monoclinic Ni₈GaAs₂ (C2/m) | DFT-r2SCAN | atomic volume 11.6 A^3/atom
DyRh2Si2 (I4/mmm) | DFT-r2SCAN | Bader partial charge averaged over Dy sites 1.68 e | Bader partial charge averaged over Rh sites -1.07 e | Bader partial charge averaged over Si sites 0.23 e
tetragonal CrSnSeF₂ (P4/mmm) | DFT-r2SCAN | Drude plasma energy ħΩ_p 1.85 eV | RMS Fermi velocity 3.68 ×10⁵ m/s | ρλ 57.3 ×10⁻¹⁶ Ω m² | smallest principal plasma frequency 1.77 eV | largest principal value of ωp 1.99 eV | resistivity scaling figure of merit ρλ for the best axis 50.6 ×10⁻¹⁶ Ω m²
rhombohedral Sc₂ZrFe₉ (R3̄m) | DFT-r2SCAN | electric field gradient (EFG) Vzz at scandium nuclei 0.51 ×10²¹ V/m² | ηQ(Sc) 0.00 | Sc quadrupolar coupling constant CQ (absolute value) 2.70 MHz | highest nuclear quadrupole resonance frequency of scandium 0.579 MHz | electric field gradient (EFG) Vzz at zirconium nuclei 7.33 ×10²¹ V/m² | ηQ(Zr) 0.00
monoclinic BiGeTe₃ (P2₁/m) | r2SCAN+rVV10 | shortest Ge–Te bond length 2.71 angstrom | shortest Bi–Te bond length 3.08 angstrom
Mn4Ga11 (P-1) | DFT-r2SCAN | 11 component of the elastic stiffness tensor in Voigt notation 149 GPa | 12 component of the elastic stiffness tensor in Voigt notation 30.5 GPa | 13 component of the elastic stiffness tensor in Voigt notation 47.7 GPa | 22 component of the elastic stiffness tensor in Voigt notation 135 GPa | 23 component of the elastic stiffness tensor in Voigt notation 52.9 GPa | 33 component of the elastic stiffness tensor in Voigt notation 112 GPa
orthorhombic Zr₆AsS₂ (Pnnm) | DFT-r2SCAN | Drude plasma energy ħΩ_p 2.04 eV | RMS Fermi velocity 2.19 ×10⁵ m/s | ρλ 28.3 ×10⁻¹⁶ Ω m² | smallest principal plasma frequency 1.63 eV | largest principal value of ωp 2.55 eV | resistivity scaling figure of merit ρλ for the best axis 19.1 ×10⁻¹⁶ Ω m²
monoclinic RhIrP₆ (C2/m) | DFT-r2SCAN | interband ε2 at 0.5 eV 0.30 | interband ε2 at 0.75 eV 0.22 | interband ε2 at 1 eV 0.32 | interband ε2 at 1.25 eV 0.54 | interband ε2 at 1.5 eV 0.85 | interband ε2 at 2 eV 1.7
monoclinic Pd₄InSn (C2/m) | DFT-r2SCAN | total DOS at the Fermi energy calculated with SOC 0.38 per eV per atom
orthorhombic Y₂GaAlGe (Pmmn) | DFT-r2SCAN | real relative permittivity (n² − k²) at 633 nm -1.1 | optical dielectric constant (imaginary part, 633 nm) 16
tetragonal Sc₅Ga₂Ge (I4/mcm) | DFT-r2SCAN | Drude plasma energy ħΩ_p 1.84 eV | RMS Fermi velocity 1.99 ×10⁵ m/s | ρλ 32.1 ×10⁻¹⁶ Ω m² | smallest principal plasma frequency 1.77 eV | largest principal value of ωp 1.87 eV | resistivity scaling figure of merit ρλ for the best axis 31.4 ×10⁻¹⁶ Ω m²
Ca4BiAsO (I4mm) | DFT-r2SCAN | 11 component of the elastic stiffness tensor in Voigt notation 110 GPa | 12 component of the elastic stiffness tensor in Voigt notation 28.3 GPa | 13 component of the elastic stiffness tensor in Voigt notation 24.9 GPa | 33 component of the elastic stiffness tensor in Voigt notation 86.9 GPa | 44 component of the elastic stiffness tensor in Voigt notation 34.3 GPa | 66 component of the elastic stiffness tensor in Voigt notation 43.1 GPa
rhombohedral Zr₂SbAs (R3m), recoil-free γ-ray resonance absorption by antimony-121 | DFT-r2SCAN | Sb isomer shift relative to InSb 1.34 mm/s | electric quadrupole interaction parameter eQV_zz for antimony 0.75 mm/s | electric field gradient (EFG) Vzz at antimony nuclei -1.70 ×10²¹ V/m² | ηQ(Sb) 0.00
orthorhombic Ti₃C₂ (Fddd) | DFT-r2SCAN | N(EF) 0.33 per eV per atom
tetragonal CeFe₉Si₄ (I4/mcm) | DFT-r2SCAN | local magnetic moment on Ce -1.01 Bohr magnetons | local magnetic moment on Si -0.10 Bohr magnetons
Li2VWO6 (P1) | r2SCAN+U | Bader partial charge averaged over Li sites 0.91 e | Bader partial charge averaged over V sites 2.23 e | Bader partial charge averaged over W sites 3.18 e | Bader partial charge averaged over O sites -1.20 e